Within HSE06, a Si DB (SiO2≡Si•) near the SiO$_{2}$/strained Si$_{0.75}$Ge$_{0.25}$(110) interface (Si$_{0.75}$Ge$_{0.25}$ lattice-matched to Si) (1.4 Å into the amorphous SiO2 from interface 1, total charge 0, reaction: Si• + H2O → Si-OH + H) (remark: one path at one site in one model; the released atom ends up bonded, not free; an end point may not be fully relaxed; not checked against measurements) is found to have a final-state energy relative to the isolated neutral dangling bond and gas-phase H$_{2}$O of -0.68 eV.